First-principles data

With binary-encounter-Bethe (BEB) theory on G0W0 levels//ωB97X-D3(BJ), we obtain for gaseous AlCl(PH3) (name: chloro(phosphine)aluminium) (remark: not checked against measurements) a total electron ionization cross section at 10 eV of 0.488 Å², a total electron ionization cross section at 12 eV of 1.37 Å², a total electron ionization cross section at 15 eV of 3.43 Å², a total electron ionization cross section at 20 eV of 6.72 Å², a total electron ionization cross section at 30 eV of 10.5 Å² and a total electron ionization cross section at 50 eV of 12.6 Å².

Calculations on gaseous PdH2 (name: palladium dihydride) with binary-encounter-Bethe (BEB) theory on G0W0 levels//ωB97X-D3(BJ) (remark: not checked against measurements; a species has a lower, rearranged form) yield a total electron ionization cross section at 10 eV of 0.0698 Å², a total electron ionization cross section at 12 eV of 0.520 Å², a total electron ionization cross section at 15 eV of 1.64 Å², a total electron ionization cross section at 20 eV of 3.31 Å², a total electron ionization cross section at 30 eV of 5.34 Å² and a total electron ionization cross section at 50 eV of 6.87 Å².

Calculations on gaseous Zn(OEt)2 (name: diethoxozinc) with binary-encounter-Bethe (BEB) theory on G0W0 levels//ωB97X-D3(BJ) (remark: not checked against measurements) yield a total electron ionization cross section at 10 eV of 0.0139 Å², a total electron ionization cross section at 12 eV of 0.593 Å², a total electron ionization cross section at 15 eV of 2.00 Å², a total electron ionization cross section at 20 eV of 5.53 Å², a total electron ionization cross section at 30 eV of 11.0 Å² and a total electron ionization cross section at 50 eV of 16.1 Å².

Calculations on gaseous IrF2 (name: iridium difluoride) with binary-encounter-Bethe (BEB) theory on G0W0 levels//ωB97X-D3(BJ) (remark: not checked against measurements) yield a total electron ionization cross section at 10 eV of 0.00871 Å², a total electron ionization cross section at 12 eV of 0.302 Å², a total electron ionization cross section at 15 eV of 1.08 Å², a total electron ionization cross section at 20 eV of 2.76 Å², a total electron ionization cross section at 30 eV of 5.25 Å² and a total electron ionization cross section at 50 eV of 7.49 Å².

With binary-encounter-Bethe (BEB) theory on Hartree-Fock orbitals with an ωB97M-V threshold, we obtain for gaseous MoF3 (name: molybdenum trifluoride) (remark: not checked against measurements) a total electron ionization cross section at 10 eV of 0.00389 Å², a total electron ionization cross section at 12 eV of 0.165 Å², a total electron ionization cross section at 15 eV of 0.496 Å² and a total electron ionization cross section at 20 eV of 1.29 Å².

Calculations on gaseous CH2OH (name: hydroxymethyl radical) with binary-encounter-Bethe (BEB) theory on G0W0 levels//ωB97X-D3(BJ) (remark: not checked against measurements) yield a total electron ionization cross section at 10 eV of 0.168 Å², a total electron ionization cross section at 12 eV of 0.336 Å², a total electron ionization cross section at 15 eV of 0.669 Å², a total electron ionization cross section at 20 eV of 1.55 Å², a total electron ionization cross section at 30 eV of 3.06 Å² and a total electron ionization cross section at 50 eV of 4.44 Å².

With binary-encounter-Bethe (BEB) theory on G0W0 levels//ωB97X-D3(BJ), we obtain for gaseous CoCl(CO) (name: carbonylchlorocobalt) (remark: not checked against measurements) a total electron ionization cross section at 10 eV of 0.0565 Å², a total electron ionization cross section at 12 eV of 0.516 Å², a total electron ionization cross section at 15 eV of 1.61 Å², a total electron ionization cross section at 20 eV of 3.35 Å², a total electron ionization cross section at 30 eV of 6.18 Å² and a total electron ionization cross section at 50 eV of 8.86 Å².

Calculations on gaseous PdI2 (name: palladium diiodide) with binary-encounter-Bethe (BEB) theory on Hartree-Fock orbitals with an ωB97M-V threshold (remark: not checked against measurements) yield a total electron ionization cross section at 10 eV of 0.427 Å².